With r²SCAN+rVV10, we obtain for the reaction Hf(NMe2)4 → HfC8H24N4(H)* (in which the surface's O-H bond parts, with what it took from the surface in brackets; Hf(NMe2)4 = tetrakis(dimethylamido)hafnium) at a full inhibitor layer of HCOOH (bound by HCOOH + OH* → CHO2* + H2O; 6.7 per nm²), less one molecule per cell, on non-crystalline HfO2 with 6.7 surface OH groups per square nanometer (1.19 nm² cell) (remark: not checked against measurements; an unconfirmed saddle; one patch of a glass that a learned potential made) a transition-state energy (relative to the separated reactants) of -0.29 eV and an activation barrier (from the adsorbed state) of 0.99 eV.

With transition-state theory on r²SCAN+rVV10, we obtain for the reaction C4H7O* + H2 → butanal + H* at a full inhibitor layer of butanal (bound by butanal → C4H7O* + ½ H2; 5.6 per nm²) on bare (100) face of TiN (1.78 nm² cell, gas at 10 Pa) (remark: this method missed its lab check on layers' densities and losses) a Arrhenius activation energy of the reaction from the adsorbed state (250 °C) of 0.75 eV, a log10 of the prefactor of the reaction from the adsorbed state in s⁻¹ (250 °C) of 12.5, a log10 of the rate constant of the reaction from the adsorbed state in s⁻¹ (250 °C) of 5.3, a log10 of the reverse rate constant in s⁻¹ (250 °C) of 12.0, a Arrhenius activation energy of desorption of the gaseous product (250 °C) of 1.14 eV and a log10 of the prefactor of desorption of the gaseous product in s⁻¹ (250 °C) of 19.0.

Calculations on the reaction C4H7O2* + H2O → nPrCOOH + OH* at a full inhibitor layer of butanoic acid (bound by nPrCOOH + OH* → C4H7O2* + H2O; 3.4 per nm²) on non-crystalline SiO2 with 4.1 surface OH groups per square nanometer (1.45 nm² cell, gas at 10 Pa) with transition-state theory on r²SCAN+rVV10 (remark: this method missed its lab check on layers' densities and losses; a higher saddle may lie on the way; one patch of a glass that a learned potential made; the slab has a lower form) yield a Arrhenius activation energy of the reaction from the adsorbed state (250 °C) of 0.93 eV, a log10 of the prefactor of the reaction from the adsorbed state in s⁻¹ (250 °C) of 12.0, a log10 of the rate constant of the reaction from the adsorbed state in s⁻¹ (250 °C) of 3.1, a log10 of the reverse rate constant in s⁻¹ (250 °C) of 1.9 and a log10 of the reaction probability per collision (250 °C) of -8.5.

With transition-state theory on r²SCAN+rVV10, we obtain for Hf(NO3)4 adsorbed on a full inhibitor layer of butanethiol (bound by BuSH → C4H9S* + ½ H2; 6.1 per nm²), less one molecule per cell, on bare W(110) (1.48 nm² cell) (remark: not checked against measurements; the adsorbed precursor is ionized, so this holds only at about one per cell; the reference layer relaxed to a lower form; with estimated vibrations) a Arrhenius activation energy of molecular desorption (250 °C) of 0.99 eV, a log10 of the prefactor of molecular desorption in s⁻¹ (250 °C) of 17.7, a log10 of the rate constant of molecular desorption in s⁻¹ (150 °C) of 5.8, a log10 of the rate constant of molecular desorption in s⁻¹ (250 °C) of 8.1 and a log10 of the rate constant of molecular desorption in s⁻¹ (350 °C) of 9.6.